Computed values

La2Th3 (space group R-3m) by r²SCAN+rVV10 -> shear modulus 16 GPa, tensile modulus 42 GPa
Sc2InS (space group R-3m) by r²SCAN+rVV10 -> formation energy per atom -1.34 eV per atom
Hf3Ti2Al3 (space group P63/mcm), (11-20) surface plane by DFT-r2SCAN -> surface energy per unit area 2.16 J/m²
Ag2HgGeSe4 (space group I-4) by DFT-HSE06 -> calculated E_gap 0.82 eV